formula & case & theory & remark & adsorption energy (negative if bound) [eV] \\
\hline
MoO$_2$(acac)2 adsorbed on Mo(321) precovered with 5.4 Si per nm² & 1.67 nm² cell, acac: acetylacetonate & RPBE//rev-vdW-DF2 & the same calculation in rev-vdW-DF2 missed its lab check on clean surfaces & -1.24 \\